Calculated properties

| formula | space group | system | method | remark | result |
|---|---|---|---|---|---|
| 4H-SiC | P63mc | Cl on C's site, 4H polytype, hexagonal (h) C site, neutral, 1 unpaired electron, averaged over directions | HSE06 (partly with r²SCAN force constants) + T-matrix and Boltzmann transport | the same calculation in r2SCAN missed its lab check; leaves out scattering by the defect's spin or reorientation; from a small supercell, whose images affect the defect strongly | defect concentration at which κ_latt(300 K) is 10% below its defect-free value 4.7e+18 cm^-3; defect concentration at which κ_latt(300 K) is 50% below its defect-free value 9.1e+19 cm^-3 |
| bixbyite In2O3 | Ia-3 | Au on In's site, S6-symmetric In site, neutral | r²SCAN + T-matrix and Boltzmann transport | this method missed its lab check | defect concentration at which κ_latt(300 K) is 10% below its defect-free value 7.5e+19 cm^-3 |
| zinc-blende GeSi | - | iron at the silicon position, ordered model, q = -2, spin moment 4 μ_B, without phonon-carrier scattering | PBEsol (partly with r²SCAN force constants) + T-matrix and Boltzmann transport | the same calculation in r2SCAN missed its lab check on dopants that give free carriers; leaves out scattering by the defect's spin or reorientation; the real, disordered material conducts heat much less well; sensitive to a small gap between the defect's levels | defect concentration at which κ_latt(300 K) is 10% below its defect-free value 1.5e+18 cm^-3; defect concentration at which κ_latt(300 K) is 50% below its defect-free value 3.8e+19 cm^-3 |
| zinc-blende GaP | F-43m | interstitial B, charge +1, no free-carrier scattering | r²SCAN + T-matrix and Boltzmann transport | this method missed its lab check on dopants that give free carriers; the defect's scattering is probably a little low | defect concentration at which κ_latt(300 K) is 10% below its defect-free value 8.6e+17 cm^-3; defect concentration at which κ_latt(300 K) is 50% below its defect-free value 1.8e+19 cm^-3 |
| GaInZnO4 | R3m | iridium at the zinc position, orientationally averaged, ordered configuration, +3 charge state, without scattering by free carriers | r²SCAN + T-matrix and Boltzmann transport | this method missed its lab check on dopants that give free carriers; the defect's scattering is probably a little low; the real, disordered material conducts heat much less well | defect concentration at which κ_latt(300 K) is 10% below its defect-free value 1.4e+19 cm^-3; defect concentration at which κ_latt(300 K) is 50% below its defect-free value 3.1e+20 cm^-3 |
| ZnTe | F-43m | In on Zn's site, charge +1, no free-carrier scattering | PBEsol (partly with r²SCAN force constants) + T-matrix and Boltzmann transport | the same calculation in r2SCAN missed its lab check on dopants that give free carriers; the defect's scattering is probably a little low; the change in the bonds probably reaches beyond the atoms calculated | defect concentration at which κ_latt(300 K) is 10% below its defect-free value 5.5e+19 cm^-3; defect concentration at which κ_latt(300 K) is 50% below its defect-free value 7.1e+20 cm^-3 |
| tetragonal GeO2 | - | carbon at the oxygen position, defect charge -1, spin moment 1 μ_B, scattering by free carriers excluded, direction-averaged | r²SCAN + T-matrix and Boltzmann transport | this method missed its lab check on dopants that give free carriers; the defect's scattering is probably a little low; leaves out scattering by the defect's spin or reorientation | defect concentration at which κ_latt(300 K) is 10% below its defect-free value 1.2e+20 cm^-3 |
| diamond cubic Si | - | substitutional iodine dopant, defect charge +2, spin moment 1 μ_B, phonon-electron scattering not included | r²SCAN + T-matrix and Boltzmann transport | this method missed its lab check on dopants that give free carriers; leaves out scattering by the defect's spin or reorientation | defect concentration at which κ_latt(300 K) is 10% below its defect-free value 1.7e+18 cm^-3; defect concentration at which κ_latt(300 K) is 50% below its defect-free value 3.6e+19 cm^-3 |